DFT results

vdW-DF-cx predicts that Sc6Zn5Si (Cmmm) has an electronic DOS in a window of about ±0.4 eV centered on the Fermi energy of 0.728 states/eV per atom.
LDA predicts that a neutral Au vacancy in SrAuZnSi2 (I-4m2) (25-atom cell, from the pure elements) (remark: doubtful: it includes the strain energy of another functional's geometry) has an E_form of 1.73 eV.
vdW-DF-cx gives a two-dimensional structure of HgPH3 (P21/m) (number of layers: 3) an E_vac − E_VBM of 4.85 eV.
SCAN+rVV10 gives the (100) surface of FePt2Ga (I4/mmm) (7.8 Å film) (remark: doubtful) a near-EF spin polarization of -42.82 %.
HSE06 predicts that a substitutional oxygen impurity at the nitrogen site (next to 3 Al and 3 Y) in Y3Sc2Al2N7 (C2/m) (1 out of 21) has a computed max. energy gap near EF of 0.985 eV and a computed E_LUMO − E_HOMO of 0.000 eV.
SCAN+rVV10 gives Re substituting for Ga in chalcopyrite AgGaSe2 (I-42d) (1 in 8) (remark: doubtful: it includes the strain energy of another functional's geometry) a substitution energy of 3.68 eV.
HSE06 gives Mg3BN3 (P4/mmm) a threshold energy for strong absorption (10 per micrometer) of 4.418 eV, a R at 589 nm of 13.98 %, an index of refraction n for 589 nm light of 2.191, an extinction coefficient at 589 nm of 0.080, an index of refraction n for 193 nm light of 2.330 and an extinction coefficient at 193 nm of 0.519.
r2SCAN predicts that La2Sc2BiSb (I4mm) has an elastic stiffness constant C33 of 119.2 GPa, an elastic stiffness constant C44 of 26.95 GPa, a Poisson's ratio (Voigt–Reuss–Hill average) of 0.277, a vL (polycrystal) of 4.039 km s⁻¹, a transverse wave speed cT in a polycrystalline solid of 2.241 km s⁻¹ and a θD from elastic constants of 240.6 K.
PBEsol predicts that a (11-20)-oriented surface of In2Ga3PSb4 (R3m) (thickness t = 8.7 Å) has an E_vac − E_VBM of 4.71 eV.
r2SCAN gives La3BiO3 (C2/m) a V/N of 22.5 Å³ per atom.
BEEF-vdW gives a (010)-oriented surface of Zn4SSe3 (Cm) (thickness t = 7.9 Å) an electron affinity (EA) of 4.04 eV.
r2SCAN predicts that Cr substituting for Ca in titanite-type CaGe2O5 (C2/c) (1 in 4) has a net spin magnetisation per cell of 4 μ_B and a maximum site-projected spin moment of 3.311 μ_B.
r2SCAN predicts that Tl2ReCl2Br4 (C2/m) (remark: not the ground state) has a CBM effective mass of 1.18 m_0.
HISS predicts that V substituting for W in WMoSTe3 (Cm) (1 in 4) has a computed max. energy gap near EF of 0.211 eV and a computed E_LUMO − E_HOMO of 0.211 eV.
HSE06 gives a substitutional vanadium impurity at the niobium site (site 2 of 2) in Nb2GeO6 (Cc) (1 out of 8) a computed max. energy gap near EF of 2.332 eV and a computed E_LUMO − E_HOMO of 2.332 eV.
HSE06 gives a neutral Cu interstitial in RbAuS2O8 (P-1) (36-atom cell) a computed max. energy gap near EF of 2.563 eV, a computed E_LUMO − E_HOMO of 2.135 eV, a net spin magnetisation per cell of 1 μ_B and a maximum site-projected spin moment of 0.725 μ_B.
HSE06 predicts that a neutral Mn vacancy in MnVSe3 (Pm) (30-atom cell) (remark: doubtful: the cells may be in different spin or electronic states, so their differences needn't come from the stated change) has a net spin magnetisation per cell of 3.213 μ_B.
r2SCAN+D3(BJ) predicts that a two-dimensional structure of As2OS2 (P1) (1L) has an electron affinity (EA) of 3.72 eV.
rVV10 predicts that TiVMn2S8 (P-1) (remark: doubtful) has an electronic DOS in a window of about ±0.4 eV centered on the Fermi energy of 0.472 states/eV per atom, a near-EF spin polarization of -44.47 %, a maximum site-projected spin moment of 2.589 μ_B and an excess enthalpy over a mechanical mixture of C2/m TiMnS4 and C2/m VMnS4 of 6.058 meV/atom.
r2SCAN gives a neutral oxygen self-interstitial in MgSnO2 (Aem2) (32-atom supercell, referenced to the pure elements) (remark: doubtful: it includes the strain energy of another functional's geometry) an E_form of -0.81 eV.
PBEsol gives S substituting for Br (site 2 of 2) in Cs5HBr4 (Fmmm) (1 in 12) (remark: doubtful: the cells may differ in a second way, such as a distortion that only some of them made, so their differences needn't come from the stated change) a computed max. energy gap near EF of 2.776 eV and a computed E_LUMO − E_HOMO of 0.000 eV.
r2SCAN predicts that a (001)-oriented surface of NbNi2 (I4/mmm) (thickness t = 11.7 Å) has a γ_surf of 2.61 J m⁻².
HSE06 gives a (100)-oriented surface of TiMo3 (Cmmm) (thickness t = 9.4 Å) (remark: doubtful: it includes the strain energy of another functional's geometry) a γ_surf of 3.27 J m⁻².
r2SCAN predicts that a substitutional gallium impurity at the aluminum site (site 1 of 3) in Y2Au3Al4Sn (C222) (1 out of 12) has an electronic DOS in a window of about ±0.4 eV centered on the Fermi energy of 0.288 states/eV per atom.